Simulation summary

DD-r²SCANH run on CClF3 (space group Cmc21), at 4.5 GPa finished: calculated band-gap energy = 11.71 eV
DFT-PBEsol run on Sm3LaN4 (space group Pm-3m), uniaxially strained by -3.6% along [110] finished: mean atomic volume = 15.8 Å3/atom